First-principles data

1. Ag5Ti3 (#38): optB88-vdW heat of formation 0.1 eV per atom
2. Hg4Mg2STe5 (#156): r2SCAN+rVV10+SOC heat of formation -0.5 eV per atom